Compound	Space group	Case	Method	Remark	Result
Ir3Ge4	C2/m	(001) surface	r²SCAN	-	H₂O adsorption energy (r2SCAN) -0.49 eV
MgIn7Si4F24	P-43m	-	PBE0	-	atomic volume 18 Å³/atom
MgCu₂GeTe₄	I-42m	(001) surface plane	r²SCAN	may be polar	E_surf 0.8 J/m2
Ge₂Te₃	C2/m	-	r²SCAN	-	compression modulus 9 GPa